DFT results

vdW-DF2 gives the (11-20) surface of AgCu4Al3 [P3m1] (4.1 Å film) (remark: doubtful: it includes the strain energy of another functional's geometry) a specific surface energy of 0.86 J m⁻². r2SCAN meta-GGA gives a neutral Ta vacancy (site 2 of 3) in Ta6Nb2CN3 [P2/m] (24-atom cell) an avg. 1NN radial relaxation around the defect (+ outward, − inward) of 0.037 angstrom and a largest displacement magnitude among host-lattice atoms of 0.084 angstrom. MACE-MPA-0 (machine-learned potential) predicts that a (11-20)-oriented trigonal BaIrGeO6 surface [P312] (film thickness 5.1 Å) (remark: not the ground state) has a specific surface energy of 0.60 J m⁻². r2SCAN meta-GGA predicts that substitutional indium on the aluminum site (In_Al) (next to 6 Al, 2 Cu, 4 Ni and 2 Pt) in tetragonal PtNi2Cu3Al6 [I4mm] (4.17% In substitution) has an electronic DOS in a window of about ±0.4 eV centered on the Fermi energy of 0.267 states/eV per atom. r2SCAN meta-GGA predicts that I substituting for Cl in KAuCl2 [P63/mmc] (1 in 16) has a computed largest Eg near the Fermi energy of 3.771 eV and a computed highest occupied to lowest unoccupied eigenvalue gap of 3.771 eV. GGA-PBEsol predicts that a (11-20)-oriented trigonal CoAg surface [P3m1] (film thickness 4.0 Å) has a total magnetic moment per atom of 0.94 μ_B/atom. GGA-PBEsol gives a neutral vacant lanthanum site (Va_La) in tetragonal LaCoSb2 [P4/nmm] (simulation box of 32 atoms) (remark: doubtful) a M_tot per cell of 5.683 μB. PET-OMat-S+D3(BJ) (machine-learned potential) predicts that tetragonal Rb2TiBr4Cl2 [I4/mmm] has a formation energy from the elements of -1.88 eV/atom.